First-principles data

HSE06 predicts that an O vacancy (charge +1; the missing O was bonded to 1 In and 2 Zn; nearest metals Zn at 1.7 Å, In at 1.9 Å, Zn at 2.3 Å, In at 3.3 Å and Zn at 3.3 Å) in amorphous InGaZnO₄ cooled from the melt at 270 K/ps (remark: not checked against measurements; a learned potential made the glass; it may ionize in a larger cell) has an energy relative to the mean of the two neighbouring charge states (positive if this form is never stable) of 0.35 eV.